Computed values

crystal, symmetry, case, method, remark, result
ordered W0.5Mo0.5Se2, "R3m, no. 160", -, r2SCAN+rVV10, -, cell parameter a 3.305 Å; c-axis length 39.35 Å
Sc2Co12P7, P-6, -, r2SCAN, "doubtful: the average over energy may be far from the value at the Fermi level itself, and can even change the other way", density of states within about 0.4 eV of the Fermi energy 0.447 states/eV per atom; spin polarisation in the vicinity of the Fermi level 10.66 %
Cr2YO6, "P-31m, no. 162", -, PBEsol, -, density of states within about 0.4 eV of the Fermi energy 0.451 states/eV per atom; spin polarisation in the vicinity of the Fermi level 99.88 %; highest spin moment of any atom 1.401 Bohr magnetons
ordered In0.75Al0.25Sb, "I-42m, no. 121", "Cd at the In position (site 2 of 2), 1 out of 12", PET-MAD-S 1.6+D3(BJ) (machine-learned potential), -, energy of substitution 0.42 eV
Ni3Sb(111) surface, "Pm-3m, no. 221", film 4.2 angstroms in thickness, LDA, "doubtful: the average over energy may be far from the value at the Fermi level itself, and can even change the other way", density of states within about 0.2 eV of the Fermi energy 1.191 states/eV per atom
InBSb2, "P3m1, no. 156", -, PBEsol, -, cell volume per atom 25.3 Å3/atom
Fe4NbB2, -, "(100) slab, thickness: approx. 8 Å, indexing: ordered cell, substitution: Ru for outermost Fe", HSE06, -, calculated VBM–CBM gap 0.00 eV
4H-SiC, P63mc, "Mn substituting for Si (site 2 of 2), 1 in 16", LAK, -, total magnetization of the cell 3 Bohr magnetons; highest spin moment of any atom 3.124 Bohr magnetons
NiPd2CoFe4, "P4/mmm, no. 123", "neutral N interstitial, 32-atom supercell", r2SCAN, -, density of states within about 0.4 eV of the Fermi energy 0.643 states/eV per atom; spin polarisation in the vicinity of the Fermi level -61.39 %; total magnetization of the cell 61.07 Bohr magnetons; highest spin moment of any atom 3.182 Bohr magnetons
Zn3AgAu12, "P4/mmm, no. 123", "neutral native Au interstitial, 32-atom supercell", HSE12s, doubtful, density of states within about 0.4 eV of the Fermi energy 0.213 states/eV per atom
Rh5Mo3, "Amm2, no. 38", "neutral Mo vacancy defect (site 3 of 3), 32-atom supercell", r2SCAN, -, density of states within about 0.4 eV of the Fermi energy 0.812 states/eV per atom
ordered Sn0.75Ge0.25O2, "Cm, no. 8", "neutral Sn vacancy defect (site 2 of 3), 36-atom supercell", r2SCANh, -, calculated E_LUMO − E_HOMO 1.034 eV; total magnetization of the cell 4 Bohr magnetons; highest spin moment of any atom 0.845 Bohr magnetons